{"formula": "ordered Sn0.25Si0.25Ge0.5", "sg": "P3m1, No. 156", "case": "Sb_Si (next to 1 Ge and 3 Si), site fraction 1/8", "xc": "DFT (PBEsol)", "mean density of states in a window of roughly ±0.4 eV centred on E_F [states/eV per atom]": 0.245}
{"formula": "Ga2Sn2Bi", "sg": "I4/mmm, No. 139", "case": "V_Ga^0, simulation box of 25 atoms", "xc": "mBEEF", "remark": "doubtful: the cells may differ in a second way, such as a distortion that only some of them made, so their differences needn't come from the stated change", "mean density of states in a window of roughly ±0.4 eV centred on E_F [states/eV per atom]": 0.453}
{"formula": "La8AsSe4S3", "sg": "R-3m", "case": "neutral La vacancy (next to 1 As, 2 S and 3 Se), 32-atom cell", "xc": "DFT (r2SCAN)", "mean density of states in a window of roughly ±0.4 eV centred on E_F [states/eV per atom]": 0.468}
{"formula": "Hf3ZrO", "sg": "Pm-3m, No. 221", "xc": "r²SCAN+D3(BJ)-ATM", "mean density of states in a window of roughly ±0.4 eV centred on E_F [states/eV per atom]": 0.674}
{"formula": "Ta2CrCo", "sg": "P4/mmm, No. 123", "xc": "WC", "mean density of states in a window of roughly ±0.4 eV centred on E_F [states/eV per atom]": 0.928}
{"formula": "CaCu4Al8", "sg": "I4/mmm", "xc": "DFT (PBEsol)", "mean density of states in a window of roughly ±0.4 eV centred on E_F [states/eV per atom]": 0.234}
{"formula": "V2RhPt", "sg": "Cmmm, No. 65", "case": "Pt_Rh^0, simulation box of 32 atoms", "xc": "optPBE-vdW", "mean density of states in a window of roughly ±0.4 eV centred on E_F [states/eV per atom]": 0.904}
{"formula": "Hf2Ta5C7", "sg": "R-3m, No. 166", "xc": "r²SCAN+rVV10", "mean density of states in a window of roughly ±0.4 eV centred on E_F [states/eV per atom]": 0.267}
{"formula": "Sc3N2", "sg": "P-3m1, No. 164", "case": "H_i^0, simulation box of 35 atoms", "xc": "v2-sregTM", "mean density of states in a window of roughly ±0.4 eV centred on E_F [states/eV per atom]": 0.412}
{"formula": "Al2C", "sg": "P-3m1, No. 164", "case": "Sn_Al, site fraction 1/18", "xc": "hybrid DFT (HSE06)", "mean density of states in a window of roughly ±0.4 eV centred on E_F [states/eV per atom]": 0.093}
{"formula": "Ga5AlN3As3", "sg": "P31m, No. 157", "case": "Ge_As (next to 1 Al and 3 Ga), site fraction 1/9", "xc": "hybrid DFT (HSE06)", "mean density of states in a window of roughly ±0.4 eV centred on E_F [states/eV per atom]": 0.103}
{"formula": "TaCo2", "sg": "Fd-3m, No. 227", "case": "Sc_Ta, site fraction 1/8", "xc": "DFT (r2SCAN)", "mean density of states in a window of roughly ±0.4 eV centred on E_F [states/eV per atom]": 0.977, "spin polarization P close to the Fermi level [%]": -0.47, "largest atomic spin magnetic moment [μ_B]": 1.488}
{"formula": "Zr3Nb2MoN6", "sg": "P-6m2, No. 187", "case": "niobium-site vanadium, site fraction 1/8", "xc": "r²SCAN+SOC", "mean density of states in a window of roughly ±0.4 eV centred on E_F [states/eV per atom]": 0.442}
{"formula": "ordered Y2Si0.5Ge0.5S", "sg": "I-4m2, No. 119", "case": "Bi_Ge, site fraction 1/4", "xc": "SOGGA", "mean density of states in a window of roughly ±0.4 eV centred on E_F [states/eV per atom]": 0.215}
{"formula": "Ti3AgCu4", "sg": "Pmm2, No. 25", "case": "Cu_Ag^0, simulation box of 32 atoms", "xc": "DFT (r2SCAN)", "mean density of states in a window of roughly ±0.4 eV centred on E_F [states/eV per atom]": 0.762}
{"formula": "Au2Cu3InSn6", "sg": "R-3, No. 148", "case": "In_Au^0, simulation box of 24 atoms", "xc": "hybrid DFT (HSE06)", "mean density of states in a window of roughly ±0.4 eV centred on E_F [states/eV per atom]": 0.337}